First-principles data

wurtz-stannite Cu₂ZnSiS₄, Sn replacing Zn (SnZn), sublattice concentration 1/4 / r2SCAN+SOC / calculated largest gap near EF: 1.749 eV / calculated energy gap between occupied and unoccupied states: 1.749 eV [expt.: undoped Cu2ZnSiS4 (orthorhombic, wurtzite-derived, Pmn21): band gap 3.25 eV]
Mo3S5Te, Se substituting for S (site 3 of 5) in a sheet, 1 in 15 / r2SCAN meta-GGA (remark: doubtful) / CBM depth below vacuum: 3.89 eV